Simulation summary

AgMnTiSe4 (C2/m), on the lattice of AgMnTiS4
functional: HISS
maximum local spin moment: 3.801 μ_B

CdInAsS (R3m)
functional: PET-MAD-S 1.6 (machine-learned potential)
bulk modulus B: 56 GPa